DFT results

At the r2SCAN ΔSCF on r2SCAN+rVV10 geometries level, a surface Ru atom (bonded to O and 9 Ru, and to C of the adsorbate; 1.1 Å below the adsorbate-free surface's top heavy atom; one of 2 alike) beside intact adsorbed C2H2 on (2×2)-O/Ru(0001) (0.25 ML, hcp hollow) (coverage 0.99 per nm²) shows a Ru 3d5/2 core-level binding energy (CLBE, Fermi-level reference, aligned to one measured peak) of 280.12 eV, a ruthenium 3d5/2 core-electron binding energy shift (ΔCEBE) from the same level in the substrate of 0.12 eV, a Ru 3d5/2 initial-state shift vs. the substrate line of 0.12 eV and a final-state contribution to the Ru 3d5/2 core-level shift relative to the substrate peak of 0.00 eV.